First-principles data

compound  space group  case  method  result
ordered Hf0.5Zr0.5O2  Pc  H-vacancy pair (H_i–Vac_Zr), polar orthorhombic phase, Hf and Zr in alternate (001) planes, charge -1, atom: Zr with 6 O at 2.00 to 2.27 Å, 3.7 Å from the defect  r2SCAN  Bader charge of Zr (ground state) 2.63 e; change in the Bader charge of Zr (from the perfect crystal) -0.04 e
baddeleyite (zirconium(IV) oxide)  -  O-Ge pair (O_i–Ge_Zr), charge +2, on the O site with 3 Zr at 2.05 to 2.16 Å  r2SCAN  Bader charge of Zr (one atom 2.2 Å from the defect's centre) 2.68 e; Bader charge of O (one atom 2.8 Å from the defect's centre) -1.35 e; Bader charge of O (one atom 3.0 Å from the defect's centre, the lower in value of 2 sorts there) -1.28 e; Bader charge of O (one atom 3.0 Å from the defect's centre, the higher in value of 2 sorts there) -0.73 e; Bader charge of O (one atom 3.1 Å from the defect's centre) -1.28 e; Bader charge of O (one atom 3.2 Å from the defect's centre) -1.34 e